[PET-OMat-S (machine-learned potential)] trigonal Al2 Fe7 (P3̄m1): stiffness matrix element C44 = 59.57 GPa, ν (Hill average) = 0.294, polycrystalline P-wave velocity = 5.885 km/s, speed of sound (shear waves, polycrystal) = 3.181 km/s, Debye temperature from elastic wave velocities = 464.9 K
[r2SCAN] tetragonal Co2 Ru1 Ta1 (I4/mmm): electronic density of states near the Fermi level (within about 0.2 eV) = 0.713 states/eV per atom, average vF = 3.330 10⁵ m/s
[HSE12+SOC] monoclinic Cs1 I5 Zn2 (C2): min. optical phonon freq. at Γ (imag. as negative) = 15.78 1/cm
[r2SCAN+rVV10] Co3Ni2AgIn2 (R3m): electronic density of states near the Fermi level (within about 0.2 eV) = 0.739 states/eV per atom, spin polarisation in the vicinity of the Fermi level = -60.26 %, max. atomic spin moment ms = 1.842 μB
[HSE06] orthorhombic Cd1 S3 Se1 Zn3 (Pmm2) (remark: doubtful: it includes the strain energy of another functional's geometry): formation energy per atom = -0.86 eV atom⁻¹
[MVS] hexagonal Al1 C2 Ti5 (P6̄m2): calculated E_gap = 0.00 eV
[PBEsol] orthorhombic Ca2 Mg1 Ru2 (Immm) (remark: without LO-TO splitting): top zone-centre optical mode = 332 1/cm
[MN12-SX] monoclinic Se1 Te1 (C2/m), (001) plane strained biaxially by +2%: calculated E_gap = 0.00 eV; vs observed: unstrained Se0.5Te0.5 (alloy, P3121): optical gap = 0.75 eV (approximate, nominal composition, optical absorption)
[BEEF-vdW] orthorhombic Cl1 Cs2 I3 Mg1 (Immm): cell volume per atom = 44.2 Å3/atom
[GAM] hexagonal Al3 Co1 Ti2 (P6₃/mmc): electronic density of states near the Fermi level (within about 0.4 eV) = 0.997 states/eV per atom, spin polarisation in the vicinity of the Fermi level = -0.90 %, max. atomic spin moment ms = 0.934 μB
[vdW-DF3-opt2] triclinic Al2 C6 Cl10 N2 S4 (P1̄) (remark: doubtful: it includes the strain energy of another functional's geometry): formation energy per atom = -0.62 eV atom⁻¹
[TM] ε-niobium nitride (P6₃/mmc): electronic density of states near the Fermi level (within about 0.2 eV) = 0.534 states/eV per atom